First-principles data

| Formula | Case | Functional | Remark | Result |
|---|---|---|---|---|
| a-SiO$_{2}$ (4.1 OH/nm²) | reaction O-H* + TiCl4 → O-TiCl3* + HCl at a full inhibitor layer of acetic acid (bound by AcOH + OH* → C2H3O2* + H2O; 3.4 per nm²), less one molecule per cell,, 1.45 nm² supercell | optB88-vdW//r2SCAN+rVV10 | not checked against measurements; one patch of a glass that a learned potential made; the slab has a lower form | apparent activation energy relative to the separated reactants 0.01 eV; activation energy E$_{a}$ referenced to the adsorbed state 0.85 eV; reaction energy from the separated reactants to the adsorbed products -0.65 eV; energy of the separated products relative to the separated reactants -0.22 eV |
| fluorinated β-Ga$_{2}$O$_{3}$(010) with 11.6×10¹⁴ F/cm² | reaction Ga(HCOO)3* → Ga vacancy + Ga(HCOO)3(g) at a top Ga atom (originally bonded to 3 F and 2 O), 1.37 nm² surface cell | HSE06-D3(BJ)//r2SCAN+rVV10 | not checked against measurements; a state may be metastable; the surface is metastable, as it has a lower form | desorption energy (E$_{des}$) of the etch product 5.15 eV |
| theta-aluminium oxide | V$_{Al}$-mediated Si$_{Al}$ diffusion, path: the lowest for long-range travel along one line, charge -2 | DFT (PBEsol) | not checked against measurements | E$_{mig}$ 3.29 eV |
| nitrogen-on-oxygen substitutional defect in InGaZnO$_{4}$ (amorphous, 3 K/ps cooling) | parent site O, CN = 4: Ga (1.85 Å), Zn (2.03, 2.07, 2.09 Å) | HSE06 hybrid DFT | a learned potential made the glass; not checked against measurements, and a related check on crystals missed; a single hole may be bound too weakly; one site in one model; includes a lasting rearrangement of the glass | effective correlation energy U_eff -0.45 eV |
| amorphous phase of In-Ga-Zn-O with 3:2:1 cation stoichiometry | O atom (bonded to 2 In, 1 Ga and 1 Zn at 1.89 to 2.41 Å), defect-free, melt-quenched sample 2 | LAK on r2SCAN geometries | such values missed their lab check; a learned potential made the glass | ¹⁷O quadrupole coupling constant (C_Q) -3.61 MHz |
| reaction of ZnCl$_{2}$ with HCOOH to form Zn(HCOO)Cl and HCl in the gas phase | - | PBE0-D3(BJ)//ωB97X-D3(BJ) | the same calculation in ωB97M-V missed its lab check on activation energies; the saddle lies below the separated products | activation enthalpy at 298 K relative to the separated reactants on the singlet surface 7.4 kJ mol⁻¹ |
| Si–C scission (cluster: SiF$_{3}$-CH$_{3}$, model for: low-k OSG, etchant: aq. OH⁻) | extra explicit waters: 3, etchant: 1 M, mechanism: associative | B3LYP-D4/C-PCM | this method missed its lab check | Gibbs free energy rise ΔG (25 °C, between the two barrier-defining points of ωB97M-V) 154.8 kJ mol⁻¹ |
| polar o-ZrO$_{2}$ co-doped on the cation sublattice with In (3.12%) and Ta (3.12%) | zero pressure, single Zr$_{30}$InTaO$_{64}$ SQS realization, uniform (no nucleation or domain walls) switching through the tetragonal phase | DFT-LDA | the same calculation in r2SCAN+rVV10 missed its lab check; real films switch at far lower fields | forward intrinsic coercive field (maximum-slope estimate from the switching path) 10.9 MV/cm; intrinsic coercive field from the maximum slope of the switching path, backward 11.2 MV/cm |
| the gas-phase dissociative ionization e⁻ + SbH2(NCO) → SbH2⁺ + NCO + 2 e⁻ | - | ωB97M-V//ωB97X-D3(BJ) | not checked against measurements | thermochemical onset at 0 K 11.77 eV |
| free-standing brookite TiO$_{2}$(100) slab with 6 cation layers | indexed with a = 9.2 Å, b = 5.4 Å, c = 5.1 Å, coverage of 1 HCl per 28 Å² on each surface | PBEsol on r2SCAN+rVV10 geometries | not checked against measurements; these methods wrongly put other TiO2 phases below rutile | energy with respect to bulk rutile (P42/mnm) and gas-phase HCl at 0 K 54.1 meV per cation; bulk transformation energy from rutile (P42/mnm) to the polymorph from which the slab was cut -41.9 meV per cation |
| gaseous Si(nBu)Cl3⁻ | doublet, anion of: butyltrichlorosilane | ωB97X-D3(BJ) | - | silicon–carbon distance (centre to ligand) 1.890 angstrom; minimum center–ligand bond length r(Si–Cl) 2.121 angstrom; maximum centre-to-ligand Si–Cl distance 2.286 angstrom; smallest C–Si–Cl bond angle 96 °; ∠(C–Si–Cl)_max 104 °; minimum bond angle θ(Cl–Si–Cl) 99 ° |
| silicon nitride | N PKA, β-Si$_{3}$N$_{4}$ structure, PKA on a threefold axis, coordinated by 3 Si, 182-atom supercell, T = 0 K, recoil direction [-0.17 -0.01 0.19 -1], 70° from the direction to a bonded neighbor, impact parameter 1.2 Å with the N atom 3.8 Å ahead | r2SCAN molecular dynamics | not checked against measurements | stored energy E$_{stored}$ of the relaxed displacement damage from a primary knock-on atom of 15.7 eV 8.39 eV; stored energy E$_{stored}$ of the relaxed displacement damage from a primary knock-on atom of 17.2 eV 8.50 eV |